Calculated properties

* Si(111), with one F on each top Si atom, etch step (*Si)3Si• + CF4(g) → (*Si)3SiF + CF3(g) (the dangling bond taking F from CF4), 1.15 nm² cell: RPBE//r2SCAN+rVV10 (remark: not checked against measurements) adsorption energy before reaction (negative if bound) 0.13 eV, reaction energy (from the separated reactants to the separated products) -0.18 eV, reaction energy (from the separated reactants to the adsorbed products, before desorption) -0.03 eV, desorption energy of the gaseous product -0.15 eV
* α-cristobalite SiO2(101) surface with a single-silanol density of 4.9 nm⁻², reaction O-Hf(NEtMe)3* + Me2NNH2 → O-Hf(NEtMe)2(NHNMe2)* + HNEtMe (co-reactant's ligand exchange; following O-H* + Hf(NEtMe)4 → O-Hf(NEtMe)3* + HNEtMe; the grafted Hf is bonded to one O and one OH of the surface), 1.63 nm² cell: rev-vdW-DF2//r2SCAN+rVV10 (remark: not checked against measurements) adsorption energy before reaction (negative if bound) -1.00 eV, reaction energy (from the separated reactants to the separated products) -0.10 eV, reaction energy (from the separated reactants to the separated products, at the best site found) -0.39 eV, reaction energy (from the separated reactants to the adsorbed products, before desorption) -0.17 eV, desorption energy of the gaseous product 0.07 eV
* β-Si3N4(0001) with a mixed termination of 6.0 OH nm⁻² and 6.0 NH nm⁻², etch step (*N)2(*NH)Si(OH) + HF(g) → (*N)2SiF(OH)···*NH2 (HF adding across the Si-N back bond (to *NH), with a neighbouring group of the surface as the proton's relay), 1.50 nm² cell: HSE06-D3(BJ)//r2SCAN+rVV10 (remark: not checked against measurements; the surface is metastable, as it has a lower form) adsorption energy before reaction (negative if bound) -0.49 eV, reaction energy (from the separated reactants to the product) 0.51 eV, reaction energy (from the separated reactants to the product, at the best site found) 0.42 eV
* hydroxylated m-HfO2(001) (7.6 bridging OH nm⁻²), reaction O-H* + Hf(NMe2)4 → O-Hf(NMe2)3* + HNMe2 (first ligand exchange), 1.06 nm² cell: RPBE//r2SCAN+rVV10 (remark: not checked against measurements) adsorption energy before reaction (negative if bound) 1.60 eV, reaction energy (from the separated reactants to the separated products) 0.05 eV, reaction energy (from the separated reactants to the separated products, at the best site found) -0.45 eV, reaction energy (from the separated reactants to the adsorbed products, before desorption) 0.96 eV, desorption energy of the gaseous product -0.92 eV
* Si0.5Ge0.5(100)-(2×1), with one F on each dimer atom, etch step (*GeF)(*Si)2SiF + HF(g) → (*Si)2SiF2 + *GeHF (HF breaking the Si-Ge dimer bond), at the Si that starts bonded to F at 1.60, Si at 2.35, Si at 2.36 and Ge at 2.47 Å, whose 2.47 Å bond breaks, 1.22 nm² cell: HSE06-D3(BJ)//r2SCAN+rVV10 with a ωB97M-V cluster correction (remark: not checked against measurements; one random arrangement of the alloy) adsorption energy before reaction (negative if bound) -0.41 eV, reaction energy (from the separated reactants to the product) -1.75 eV